formula & symmetry & system & theory & wavenumber below which vibrational modes carry 50% of the heat current [cm⁻¹] & wavenumber below which vibrational modes carry 90% of the heat current [cm⁻¹] \\
\hline
BaCa4Co2N4 & P4/ncc & at 300 K & r2SCAN meta-GGA & 50 & 153 \\